Calculated properties

formula; system; theory; remark; reaction energy (each species adsorbed separately) [eV]
reaction Ru(dmpd)* → Ru* + dmpd* on Ru(10-15); dmpd: 2,4-dimethylpentadienyl; r2SCAN+rVV10//rev-vdW-DF2; this method puts whole depositions too far uphill; -0.30